We ran PET-OMAD-S (machine-learned potential) on NbP4 (space group C2/c) and found that its formation energy per atom is -0.44 eV per atom.